Simulation summary

Compound  Case  Method  Remark  Δz above the uppermost heavy atom of the adsorbate-free surface [angstrom]
silanol-terminated SiO2 (α-cristobalite, (101) face) with 4.9 single ≡Si–OH sites per nm²  N atom (in C12H31MoN4; bonded to 2 C and Mo; N-C 1.45 to 1.46 Å, N-Mo 1.96 Å) of the adsorbed product of the step O-H* + Mo(NtBu)2(NMe2)2 → O-Mo(NtBu)(NHtBu)(NMe2)2*, surface concentration Γ = 0.61 nm⁻²  r2SCAN+rVV10  the product may have lower forms  2.4